Simulation summary

SnHfS₂ (R3̄m) was studied in DFT-LDA, where its density of states within about 0.2 eV of the Fermi level equals 0.422 states/eV per atom and its mean Fermi velocity equals 7.173 10⁵ m/s. Within HSE06 hybrid DFT, SnRh₅ (Cmmm) is found to have a density of states within about 0.2 eV of the Fermi level of 0.710 states/eV per atom. CuPd₂Zn (Fm3̄m) ((110) biaxial strain, ε∥ = +1.6%, ε⊥ = 0) was studied in r2SCAN meta-GGA, where its density of states within about 0.2 eV of the Fermi level equals 0.168 states/eV per atom, its mean Fermi velocity equals 9.907 10⁵ m/s, its energy relative to the unstrained cell equals 7.940 meV/atom and its mean in-plane stress, positive in tension equals 5.593 GPa. Within HSE06 hybrid DFT, Al₃Pd₂Y (P6/mmm) is found to have a density of states within about 0.2 eV of the Fermi level of 0.369 states/eV per atom, a shear modulus (Hill average) of 71.61 GPa, a Young's modulus (Hill average) of 179.2 GPa, an elastic constant C11 of 197.9 GPa, an elastic constant C12 of 67.87 GPa and an elastic constant C13 of 74.59 GPa.